Q: What does r2SCAN give for Hf6N in P-31m?
A: The phonon contribution to the resistivity at T = 300 K along the best-conducting axis is 58.45 μΩ·cm.